Calculated properties

K₂PtC₂ (space group P-3m1, no. 164) ((0001)-plane biaxial strain: +2%) was studied in PBE, where its energy relative to the unstrained structure equals 1.591 meV/atom and its ⟨σ∥⟩ (tension positive) equals 0.994 GPa. Within LDA, SnSi₂Ge₃ (space group P3m1, no. 156) (+1% strain applied along the [0001] axis) is found to have an energy relative to the unstrained structure of 1.025 meV/atom and a σ (uniaxial, tension positive) of 1.430 GPa. An atomically thin sheet of CrSiTe₃ (chromium silicon telluride) (biaxial in-plane strain ε = +3%) was studied in PET-OMat-S (machine-learned potential), where its energy relative to the unstrained structure equals 14.73 meV/atom and its mean in-plane stress (σxx + σyy)/2 (negative in compression) equals 1.849 N/m. SnSi₃Ge₄ (space group Amm2, no. 38) ((010)-plane biaxial strain: -2%) was studied in GFN1-xTB (tight binding), where its energy relative to the unstrained structure equals 7.731 meV/atom and its ⟨σ∥⟩ (tension positive) equals -2.545 GPa. Within PET-MAD-S 1.6 (machine-learned potential), Al₂PBi (space group R-3m, no. 166) (+2.4% biaxial strain in (0001), no Poisson relaxation) is found to have an energy relative to the unstrained structure of 13.02 meV/atom and a ⟨σ∥⟩ (tension positive) of 4.021 GPa. PbMg₂SeTe₂ (space group Imm2, no. 44) (+2% [010] uniaxial strain, lateral dimensions fixed) was studied in BLYP+D3, where its energy relative to the unstrained structure equals 2.446 meV/atom and its σ (uniaxial, tension positive) equals 1.085 GPa. Hf2Si2SO7 (space group Cm) (+1.8% shear strain between [100] and [010]) was studied in r2SCAN, where its energy relative to the unstrained structure equals 0.680 meV/atom and its τ_shear equals 0.992 GPa. HfZr₂TiO₈ (space group P2/m, no. 10) ((001)-plane biaxial strain: +2%) was studied in r2SCAN, where its energy relative to the unstrained structure equals 9.278 meV/atom and its ⟨σ∥⟩ (tension positive) equals 6.084 GPa. Ta₄C₃N (space group Fmm2, no. 42) (under +3.38% shear between [100] and [010]) was studied in PBE (remark: doubtful: it includes the strain energy of another functional's geometry), where its energy relative to the unstrained structure equals 5.530 meV/atom. ZrGeO₄ (zirconium germanate) (space group I-4m2, no. 119) ((110)-plane biaxial strain: +3%) was studied in LDA, where its energy relative to the unstrained structure equals 14.77 meV/atom and its ⟨σ∥⟩ (tension positive) equals 6.573 GPa. Within GFN1-xTB (tight binding), C (space group Fd-3m) (-2% biaxial strain in the (001) plane) is found to have an energy relative to the unstrained structure of 17.36 meV/atom and a ⟨σ∥⟩ (tension positive) of -25.70 GPa. Within PET-MAD-S 1.6 (machine-learned potential), LaPd₃Se₄ (space group Pm-3n, no. 223) ((110)-plane biaxial strain: -1.5%) is found to have an energy relative to the unstrained structure of 3.336 meV/atom and a ⟨σ∥⟩ (tension positive) of -1.642 GPa.